Calculated properties

Formula & Space group & System & Method & Remark & Result \\
\hline
Mg$_{4}$Ag$_{3}$Ga & P4/mmm & Zn-on-Ag substitution (site 2 of 2), 1 in 12 & DFT-r2SCAN & - & mean distance from the doped site to its 8 nearest neighbours 2.851 Å; change in volume per atom -0.514 % \\
CsCl-type FeSi & - & Sn-on-Fe substitution, 25% Sn & DFT-r2SCAN & - & mean distance from the doped site to its 8 nearest neighbours 2.606 Å; change in volume per atom 29.80 % \\
Hg2CuTi-type Mn$_{2}$CoGe & - & Mg-on-Mn substitution (next to 4 Ge and 4 Mn), 25% Mg & DFT-PBEsol & doubtful & mean distance from the doped site to its 8 nearest neighbours 2.575 Å; change in volume per atom 8.481 % \\
TiMnCoSn & F$\bar{4}$3m & Fe-on-Mn substitution, 1 in 8 & DFT-r2SCAN & doubtful: the cells may be in different spin or electronic states, so their differences needn't come from the stated change & mean distance from the doped site to its 8 nearest neighbours 2.632 Å \\
B2 VRu & Pm$\bar{3}$m & Fe-on-vanadium substitution, 1 in 16 & DFT-r2SCAN & - & mean distance from the doped site to its 8 nearest neighbours 2.635 Å \\
fluorite-type NiSi$_{2}$ & - & Zr-on-Ni substitution, 1 in 8 & DFT-r2SCAN & - & mean distance from the doped site to its 8 nearest neighbours 2.630 Å; change in volume per atom 6.268 % \\
V$_{5}$MoFe$_{2}$ & I4/mmm & Co-on-Fe substitution, 12.5% Co & DFT-r2SCAN & doubtful: the cells may be in different spin or electronic states, so their differences needn't come from the stated change & mean distance from the doped site to its 8 nearest neighbours 2.571 Å \\